{"formula": "Ta3Mo3N4", "sg": "P4mm", "xc": "r2SCAN+rVV10", "shear modulus [GPa]": 185, "Young's modulus [GPa]": 469}
{"formula": "LiAgHgGeS4", "sg": "Pc", "xc": "r2SCAN", "volume [Å³ per atom]": 22.3}